Simulation summary

When a (10-10)-oriented surface of trigonal diindium sulfide (In2S) [P31m] (5.7 Å slab) is calculated with SevenNet-0 (machine-learned potential) (remark: doubtful), the surface energy σ is 0.1 J m⁻². When a (001)-oriented surface of orthorhombic AuSn [Pnma] (11.1 Å slab) is calculated with PBEsol, the work function is 4.3 eV. When a (101)-oriented surface of tetragonal Cl6PoRb2 [I4/m] (17.9 Å slab) is calculated with LDA (VWN) (remark: doubtful: it includes the strain energy of another functional's geometry), the surface energy σ is 0.1 J m⁻². We ran HISS+SOC on a (100)-oriented film of Pd2Si2Sr (t ≈ 8 Å, outermost Pd atoms replaced with Pt) and found that its calculated Eg is 0.0 eV. When orthorhombic Nb2S8TiV [Cmmm] is calculated with PBEsol, the V/N is 19 Å3/atom. We ran HSE06+D3 on monoclinic Cl3LiZn [C2/m] and found that its calculated minimum direct energy gap is 5.939 eV. We ran r2SCAN on trigonal Ge2NiPdPt2 [P3m1] and found that its a-axis length is 4.006 angstrom and its c-axis lattice parameter is 6.497 angstrom. When a (11-20)-oriented surface of trigonal CGe4Sn3 [P3m1] (8.1 Å slab) is calculated with HISS (remark: doubtful: it includes the strain energy of another functional's geometry), the surface energy σ is 0.7 J m⁻². When a (0001)-oriented surface of rhombohedral AuPt3Sb8 [R-3] (3.8 Å slab) is calculated with r²SCAN+SOC, the calculated Eg is 0.0 eV. We ran r2SCAN on tetragonal C2OTi6 [P42/mnm] and found that its electronic density of states near the Fermi level (within about 0.4 eV) is 0.524 states/eV per atom. We ran LDA on a neutral As self-interstitial in tetragonal As5Ca8P [I-4] (28 atoms/cell) and found that its electronic density of states near the Fermi level (within about 0.4 eV) is 0.280 states/eV per atom. When tetragonal GeNiZr [P4/nmm] is calculated with HISS, the electronic density of states near the Fermi level (within about 0.4 eV) is 0.311 states/eV per atom.